Calculated properties

rev-vdW-DF2 gives Bi2Sb2STe5 (R3m) (-1% uniaxial strain along [11-20]) (remark: doubtful: the gap is so narrow that the bands may be inverted) a hole effective mass (harmonic mean over directions) of 0.152 m₀.
DFT-LDA gives Sn4HfSe10 (#164) a hole effective mass (harmonic mean over directions) of 0.241 m₀.
GAM predicts that Mg4STe3 (P3m1) has a hole effective mass (harmonic mean over directions) of 0.525 m₀, a polycrystalline shear modulus in the Voigt-Reuss-Hill approximation of 14.25 GPa, a Hill Young's modulus E_H of 37.51 GPa, a C11 of 53.24 GPa and a C12 of 25.76 GPa.
rev-vdW-DF2 predicts that ZrS2 (#186) has a hole effective mass (harmonic mean over directions) of 0.766 m₀, a polycrystalline shear modulus in the Voigt-Reuss-Hill approximation of 21.64 GPa, a Hill Young's modulus E_H of 54.24 GPa, a C11 of 132.9 GPa and a C12 of 27.49 GPa.
r²SCAN+D3(BJ) predicts that GaIn2Se2S (#156) (external pressure of 1.5 GPa) has a hole effective mass (harmonic mean over directions) of 0.257 m₀.
GFN1-xTB (tight binding) predicts that AlB4P3As2 (#160) has a hole effective mass (harmonic mean over directions) of 0.341 m₀, a polycrystalline shear modulus in the Voigt-Reuss-Hill approximation of 80.71 GPa, a Hill Young's modulus E_H of 199.7 GPa, a C11 of 254.3 GPa and a C12 of 58.18 GPa.
MS-PBEl predicts that LiS (#194) (+1.5% equibiaxial strain in (0001)) has a hole effective mass (harmonic mean over directions) of 1.011 m₀, an E_strain of 1.986 meV/atom and a mean in-plane stress (negative in compression) of 1.447 GPa.
rVV10 predicts that C5Cl3BrOS (#14) (remark: doubtful) has a hole effective mass (harmonic mean over directions) of 4.750 m₀.
r²SCAN predicts that Sr2GeO2S2 (#12) (remark: doubtful) has a hole effective mass (harmonic mean over directions) of 1.160 m₀.
r²SCAN gives RuMgO4 (#141) a hole effective mass (harmonic mean over directions) of 2.061 m₀, a largest on-site spin moment of 1.015 Bohr magnetons and a median optical transition energy of 4.309 eV.
GGA-PBEsol gives VSr3N3 (#63) (remark: doubtful) a hole effective mass (harmonic mean over directions) of 1.974 m₀.
TASK predicts that LuSbO3 (#160) (remark: doubtful) has a hole effective mass (harmonic mean over directions) of 2.085 m₀.